First-principles data

| Compound | Symmetry | Method | Remark | Formation energy [eV/atom] | experiment |
|---|---|---|---|---|---|
| IrPt2Si3 | No. 123 | DFT-PBEsol | - | -0.29 | - |
| Nb2AgC | R-3m | SevenNet-0 (machine-learned potential) | - | -0.34 | - |
| Cl6Na2RbY | No. 146 | DFT-r2SCAN | - | -2.36 | - |
| chalcopyrite cadmium tin arsenide | - | DFT-PBEsol | - | -0.09 | formation enthalpy = -60.7 kJ/mol |
| ordered W0.2Mo0.8C | No. 187 | AM05 | doubtful: it includes the strain energy of another functional's geometry | -0.25 | - |
| CN3V2W2 | No. 6 | MS-B86bl | doubtful: it includes the strain energy of another functional's geometry | -0.29 | - |
| CaSc2O4 | P21/m | DFT-PBEsol | - | -3.42 | - |
| ZrNiP | P-6m2 | PET-OMat-S (machine-learned potential) | - | -1.18 | - |
| HfMoS3Te | No. 156 | DFT-r2SCAN | doubtful: it includes the strain energy of another functional's geometry | -0.95 | - |
| TaGe | Fm-3m | DFT-PBEsol | - | 0.07 | - |
| half-Heusler BiRhTi | - | vdW-DF | - | -0.42 | - |
| F6LiRh | No. 148 | r2SCAN+D3(BJ)-ATM | - | -2.01 | - |
| AgLu2Pd | No. 123 | DFT-HSE06 | - | -0.69 | - |
| C4HfSiTa2 | No. 156 | DFT-HSE06 | - | -0.09 | - |
| ordered Cd0.5Hg0.5Se | No. 122 | DFT-PBEsol | - | -0.38 | - |
| CGeSi2 | No. 186 | DFT-r2SCAN | - | 0.35 | - |